DFT results

bare Ge(001)-(2×1) surface, biaxial strain −3.0%, neutral As atom on Ge's site, A = 1.20 nm² per surface cell by RPBE//r²SCAN+rVV10 (remark: r2SCAN+rVV10 missed its lab check) → energy of the atom in the second layer relative to the ninth layer -0.92 eV
bare TiO<sub>2</sub>(110) in the rutile structure, ordered monolayer of the phosphonic acid C10H6F17O3P (R-PO(OH)2 → RPO3H* + H*, R = 1H,1H,2H,2H-perfluorodecyl, H* on a surface anion) by optB88-vdW on rev-vdW-DF2 geometries (remark: this kind of calculation missed its lab check; sensitive to the slab's thickness) → grafting density σ with minimum energy per molecule (σ = 2.09, 2.61 or 3.49) 2.09 molecules/nm²
C-doped BAs (F-43m, 5.7×10²⁰ cm⁻³, 1.56% of As sites substituted), periodically repeated neutral dopants, lattice constants fixed at the undoped r2SCAN values, no SOC by r2SCAN (remark: not checked against measurements) → hole Fermi energy measured down from the top of the valence band 0.247 eV, depth of the Fermi level below the CBM 1.609 eV
Ru(0001)/a-SiO<sub>2</sub>/Ru(0001) stack with 1.1 extra O atoms per nm², O atom (bonded to 1 Nb at 1.98 Å and 3 Ru at 2.14 to 2.20 Å; bonded to the added Nb; 1.5 Å outside the electrode's outer plane) at Nb on Si's site (2.5 Å into the amorphous SiO2 from the electrode's outer plane) in a stack by PBEsol ΔSCF on r²SCAN geometries (remark: atoms' shifts narrowly missed their lab check; one small model of the interface) → E<sub>B</sub>(O 1s, with defect) − E<sub>B</sub>(O 1s, same atom without defect) 0.08 eV, initial-state contribution to the O 1s core-level shift relative to the same atom without the defect 0.74 eV, final-state contribution to the O 1s core-level shift relative to the same atom without the defect -0.66 eV
Ti at the Ir(111)/N-terminated wurtzite AlN(000-1) coincidence interface, solute coverage 1 atom per 0.77 nm², 4:3 coincidence cell, 30° rotation, AlN strained 1% and 1% by r2SCAN (remark: this method missed its lab check; an idealized interface, with no sites tried inside the AlN; the fracture surfaces are metastable; includes a transfer of charge that parted faces wouldn't have) → solute-induced change in the work of separation per solute atom in the Rice-Wang model, solute on the AlN side after fracture (negative = embrittling) -1.84 eV, W<sub>sep</sub>(segregated) − W<sub>sep</sub>(clean) per unit area, solute on the AlN fracture surface -0.38 J m⁻²
alpha-GaN, zinc substituting for gallium next to magnesium substituting for gallium, charge -1, spin 1/2, about C1 symmetry, nucleus: Ga with 4 N at 1.92 to 1.95 Å, 1.92 Å from the atom with the most spin, mean of 2 alike by HSE06 → site spin magnetisation (Voronoi-cell integration) -0.005 electrons, s-orbital spin population in the atom's PAW sphere -0.005 electrons, site-projected net spin of p character (PAW sphere) -0.011 electrons, N<sub>d</sub>↑ − N<sub>d</sub>↓ in the atom's PAW sphere 0.009 electrons
4H-SiC (space group P6<sub>3</sub>mc), fluorine in an interstitial position next to fluorine substituting for carbon, k configuration on the C sublattice, M(q = +2) = 0 μ_B, M(q = +1) = 1 μ_B by HISS → ΔQ (+2/+1) 0.50 amu^½ Å, peak atomic displacement for the +2/+1 charge-state pair 0.03 Å
hydroxylated m-ZrO<sub>2</sub>(-111) surface at a bridging OH coverage of 4.5 nm⁻², band of the rock of CH3 bonded to Si (the higher in wavenumber of 2 such; 3 modes per cell) at the reacting site after the step O-H* + SiMe3(NMe2) → O-SiMe3* + HNMe2, in-plane cell area of 1.3 nm² by r²SCAN+rVV10 (remark: such values missed their lab check in r2SCAN+rVV10; the product may have lower forms) → harmonic wavenumber of the lowest mode in the band 831 cm⁻¹, harmonic wavenumber of the highest mode in the band 857 cm⁻¹
Ru(Me-amd)2(CO)2 adsorbed on Ru(10-15) precovered with 5.9 NH per nm², 1.69 nm² cell, Me-amd: N,N'-dimethylacetamidinate by r²SCAN+rVV10//rev-vdW-DF2 (remark: the same calculation in rev-vdW-DF2 missed its lab check on clean surfaces; the layer rearranges into a higher form than its reference, and a lower one may exist; an adsorbed state may be short-lived; the search may have missed a lower arrangement of the layer) → E<sub>ads</sub> − E<sub>ads</sub>(clean surface), positive if weaker 2.83 eV
Ge(100)-(2×1), with one OH and one H on each dimer, and every OH on the same side of the row, reacted NF3 (split into F2N (on Ge) and F (on Ge)), coverage 0.78 per nm² by r²SCAN on r²SCAN+rVV10 geometries (remark: other products may be lower) → adsorbate-induced vacuum level shift relative to the adsorbate-free surface 0.35 eV
hydroxyl-terminated hexagonal La<sub>2</sub>O<sub>3</sub>(0001) with a surface OH density of 10.0 nm⁻², F atom (in F5W; bonded to W; F-W 1.87 Å) of the adsorbed product of the step O-H* + WF6 → O-WF5* + HF, coverage 0.83 × 10¹⁴ cm⁻² by PBEsol ΔSCF on r²SCAN+rVV10 geometries (remark: not checked against measurements; one of several forms of this termination; the surface is metastable, as it has a lower form; the product may have lower forms; a little less sure, as it converged slowly) → F 1s core-level shift (CLS) from the line of F bound to W in gas-phase WF<sub>6</sub> -4.94 eV
dimerized Si(100)-(2×1) with one terminal Si-H bond per dimer atom, etch step (*Si)SiI3 → *SiI + SiI2(g) (SiI2 leaving; once the site has reacted with 2 HI), simulation cell of 1.18 nm² by r²SCAN+rVV10 (remark: this method missed its lab check on barriers) → activation energy barrier 1.29 eV, effective barrier (largest energy rise from an earlier to a later state along the pathway, including desorption) 1.52 eV
the reaction CH2C* → CHC* + H* on Si/Ti-terminated Ti5Si3(0001) by rev-vdW-DF2 (remark: the program warned about an electronic state) → ΔE<sub>ZPE</sub>‡ for the forward reaction -0.07 eV
otherwise H-terminated Ge(001)-(2×1), reaction F* + H* → HF(g) (recombinative desorption) at neighbouring atoms of two dimers in one row (Ge-F and Sn-H), A = 2.56 nm² per surface cell by RPBE//r²SCAN+rVV10 (remark: not checked against measurements) → reaction energy to the separated products 1.00 eV, reaction energy with products still adsorbed 0.92 eV, ΔE<sub>des</sub> of the gaseous product 0.07 eV
bixbyite In2O3 (space group Ia-3), Ir on In's site, charge +1, spin 1/2, on the In site with 6 O at a mean 2.18 Å, about Ci symmetry, nucleus: O with 1 Ir at 2.00 Å and 3 In at 2.22 to 2.29 Å, 2.0 Å from the atom with the most spin, mean of 2 alike by r²SCAN on HSE06 geometries → eQV_zz/h at the ¹⁷O nucleus -3.99 MHz, site spin magnetisation (Voronoi-cell integration) 0.069 electrons
HfSiO4 (space group I41/amd), Sb on Hf's site, charge 0, spin 1/2, about D2d symmetry, nucleus: Si with 4 O at 1.62 to 1.63 Å, 3.63 Å from the atom with the most spin, mean of 4 alike by HSE06 (remark: this charge is never the stable one) → site spin magnetisation (Voronoi-cell integration) 0.005 electrons, s-orbital spin population in the atom's PAW sphere 0.002 electrons, site-projected net spin of p character (PAW sphere) 0.003 electrons, N<sub>d</sub>↑ − N<sub>d</sub>↓ in the atom's PAW sphere 0.002 electrons